Simulation summary

Calculations on Bi₂SiSe₅ (C2/m, No. 12) with r2SCAN+rVV10 yield a volume of 27.8 Å³/atom. With r2SCAN+U, we obtain for ZnMnO₂ (Pna2₁, No. 33) a formation energy of -1.83 eV/atom. Calculations on TlRuO₄ (P2, No. 3) with DFT-r2SCAN yield a volume of 12.8 Å³/atom. Calculations on NaCaCrVO4 (P2/m) with DFT-r2SCAN yield a shear modulus of 93 GPa and a Young's modulus of 230 GPa.